Calculated properties

formula  symmetry  system  theory  remark  solute–vacancy binding energy (positive = attractive) [eV]
TiRu  Pm-3m, no. 221  vacancy-mediated migration of Mg, replacing ruthenium, with a ruthenium-site vacancy as its partner  optB86b-vdW on r2SCAN geometries  not checked against measurements  0.06
NbC  Fm-3m  Zr migration by the vacancy mechanism, on Nb's site, paired with a vacancy of Nb  DFT-r2SCAN  not checked against measurements  -0.03
CoSi2  Fm-3m, no. 225  vacancy-mediated migration of Rh, starting from an Rh_Si–V_Si pair, whose minimum-energy arrangement puts Rh on the Co sublattice  RPBE on r2SCAN geometries  not checked against measurements; the host rearranges differently round the pair and the lone vacancy  0.70
TiC  Fm-3m, no. 225  vacancy-mediated migration of Bi, replacing titanium, with a titanium-site vacancy as its partner  optB86b-vdW on r2SCAN geometries  not checked against measurements  3.32